{"compound": "Zr2Si", "space_group": "#129", "method": "r2SCAN meta-GGA", "volumetric mass density [g cm⁻³]": 5.936, "average nearest-neighbor distance [Å]": 2.782, "lattice parameter a [Å]": 3.923, "length of lattice vector c [Å]": 7.654, "mean distance d_avg of the 9 nearest atoms from the Si site [Å]": 2.854, "measured": "Zr2Si (C16 tetragonal, I4/mcm): density 5.96 g/cm³"}